DFT results

Task: estimate the r2SCAN+rVV10 result for the (10-10) surface of delta′-NbN in P63/mmc (12.8 Å film).
Answer: average DOS within approximately ±0.2 eV of the Fermi level 0.347 states/eV per atom

Task: estimate the PBE+rVV10L result for monoclinic tungsten diphosphide.
Answer: average DOS within approximately ±0.2 eV of the Fermi level 0.271 states/eV per atom

Task: estimate the DFT (PBEsol) result for the (010) surface of ZrP2 in Pnma (3.5 Å film) (remark: doubtful).
Answer: average DOS within approximately ±0.2 eV of the Fermi level 0.301 states/eV per atom

Q: What does vdW-DF-C09 give for the InGaNSb (11-20) surface in R3m (t_film = 5.8 Å) (remark: doubtful)?
A: The average DOS within approximately ±0.2 eV of the Fermi level is 0.141 states/eV per atom.

Q: What does DFT (PBE) give for the Ti2CoNiSi2 (100) surface in Pmn21 (t_film = 3.7 Å)?
A: The average DOS within approximately ±0.2 eV of the Fermi level is 0.889 states/eV per atom.

Q: What does RPBE give for a two-dimensional crystal of tantalum disulfide in R-3m (3 ML)?
A: The average DOS within approximately ±0.2 eV of the Fermi level is 0.482 states/eV per atom.

Q: What does DFT (r2SCAN) give for the (001) surface of PdSe2 in Pa-3 (9.4 Å film) (remark: doubtful)?
A: The average DOS within approximately ±0.2 eV of the Fermi level is 0.385 states/eV per atom.

Task: estimate the DFT (LDA) result for VMnSi4 in C2/m.
Answer: average DOS within approximately ±0.2 eV of the Fermi level 0.353 states/eV per atom

Task: estimate the PBE+D3(BJ) result for a two-dimensional crystal of ReSSe in P-3m1 (3 ML).
Answer: average DOS within approximately ±0.2 eV of the Fermi level 0.667 states/eV per atom

Q: What does DFT (PBE) give for the Nb2WCN2 (11-20) surface in P3m1 (t_film = 4.4 Å)?
A: The average DOS within approximately ±0.2 eV of the Fermi level is 0.754 states/eV per atom.

Q: What does DFT (PBEsol) give for the ZrTiGe2Si2 (100) surface in C2 (t_film = 8.7 Å)?
A: The average DOS within approximately ±0.2 eV of the Fermi level is 0.495 states/eV per atom.

Task: estimate the DFT (PBE) result for the Co2GaAl2 (11-20) surface in P3m1 (t_film = 8.0 Å).
Answer: average DOS within approximately ±0.2 eV of the Fermi level 0.856 states/eV per atom

Task: estimate the PBE+D4 result for a two-dimensional crystal of Bi3Se4 in R-3m (1-layer).
Answer: average DOS within approximately ±0.2 eV of the Fermi level 0.334 states/eV per atom

Q: What does DFT (LDA) give for the trigonal barium disilicide (11-20) surface (t_film = 4.1 Å) (remark: doubtful)?
A: The average DOS within approximately ±0.2 eV of the Fermi level is 0.472 states/eV per atom.

Q: What does DFT (r2SCAN) give for GeSi3C3Sn in P3m1?
A: The average DOS within approximately ±0.2 eV of the Fermi level is 0.106 states/eV per atom.

Q: What does DFT (LDA) give for the ZrTa2C3 (11-20) surface in P-3m1 (t_film = 9.6 Å)?
A: The average DOS within approximately ±0.2 eV of the Fermi level is 0.360 states/eV per atom.

Q: What does DFT (PBEsol) give for a (110) film of Fe (about 14 Å thick, with Ni for the outermost Fe)?
A: The average DOS within approximately ±0.2 eV of the Fermi level is 1.025 states/eV per atom, the spin polarisation near the Fermi level is 6.16 % and the maximum site-projected spin moment is 2.462 μB.

Task: estimate the DFT (r2SCAN) result for the (110) surface of ThSi2 in I41/amd (4.3 Å film).
Answer: average DOS within approximately ±0.2 eV of the Fermi level 0.521 states/eV per atom

Q: What does DFT (r2SCAN) give for a (110) film of Ra (about 11 Å thick, with Mo for the outermost Ra)?
A: The average DOS within approximately ±0.2 eV of the Fermi level is 0.687 states/eV per atom, the spin polarisation near the Fermi level is -76.52 % and the maximum site-projected spin moment is 3.944 μB.

Q: What does DFT (r2SCAN) give for the ordered NiGe0.5Si0.5 (110) surface in Pmm2 (t_film = 6.9 Å)?
A: The average DOS within approximately ±0.2 eV of the Fermi level is 0.348 states/eV per atom.

Task: estimate the DFT (r2SCAN) result for the Hf2TiCN2 (010) surface in Imm2 (t_film = 9.0 Å).
Answer: average DOS within approximately ±0.2 eV of the Fermi level 0.274 states/eV per atom

Q: What does PBE+D3(BJ) give for Hg2AsI in R3m?
A: The average DOS within approximately ±0.2 eV of the Fermi level is 0.088 states/eV per atom.

Task: estimate the DFT (r2SCAN) result for the TiTaCN (11-20) surface in R3m (t_film = 4.6 Å).
Answer: average DOS within approximately ±0.2 eV of the Fermi level 0.437 states/eV per atom

Task: estimate the DFT (LDA) result for the CoAl2 (11-20) surface in P-3m1 (t_film = 4.1 Å).
Answer: average DOS within approximately ±0.2 eV of the Fermi level 0.995 states/eV per atom, spin polarisation near the Fermi level -50.70 % and maximum site-projected spin moment 1.180 μB